Computed values

When Pd7InGe2 (100) (I4/mmm) (film thickness 8.0 Å) is calculated with DFT (r2SCAN), the work function is 4.57 eV.

When a neutral Y vacancy in a sheet of YHSe2 (32-atom cell, from the pure elements) is calculated with r2SCAN+D3(BJ)-ATM, the formation energy is 8.38 eV.